Simulation summary

We ran DFT-r2SCAN on EuTi2Sb2O (P4/mmm) and found that its formation energy is -1.5 eV per atom. We ran DFT-r2SCAN on hexagonal Ti4GaC3 (P6_3/mmc) and found that its formation energy is -0.9 eV per atom. When tetradymite-type Sb2Te2Se is calculated with r2SCAN+D4, the formation energy is -0.2 eV per atom. When Mg3Ga2Se6 (R3) is calculated with DFT-r2SCAN, the formation energy is -1.1 eV per atom. We ran DFT-r2SCAN on orthorhombic zinc silicon nitride (Pna2_1) and found that its formation energy is -1.0 eV per atom. When orthorhombic BaMg5Tl2 (Immm) is calculated with DFT-r2SCAN, the formation energy is -0.2 eV per atom. When Ti6Ge2C (P-3m1) is calculated with DFT-r2SCAN, the formation energy is -0.5 eV per atom. We ran DFT-r2SCAN on Ti3N2 (R-3c) and found that its formation energy is -1.6 eV per atom. We ran DFT-r2SCAN on orthorhombic Fe5Ni (Cmmm) and found that its formation energy is 0.0 eV per atom. When tetragonal FeZn (P4/mmm) is calculated with DFT-r2SCAN, the formation energy is 0.0 eV per atom. When orthorhombic BaSnS3 (Pnma) is calculated with r2SCAN+rVV10, the formation energy is -1.4 eV per atom. We ran DFT-r2SCAN on monoclinic CdBe2Te3 (Cc) and found that its formation energy is -0.5 eV per atom.